We ran RPBE on rescaled r2SCAN geometries on the Ni-O pair (Ni on Cu's site and interstitial O) in Cu in Fm-3m, No. 225 (108 atoms in the defect-free supercell) (remark: not checked against measurements; only an order of magnitude, with no vibrational entropy) and found that its log₁₀ K_eq for the pairing reaction X + Y ⇌ XY at 100 °C (dilute limit, concentrations normalized per host atom) is 1.5 and its log₁₀ K_eq for the pairing reaction X + Y ⇌ XY at 400 °C (dilute limit, concentrations normalized per host atom) is 1.2.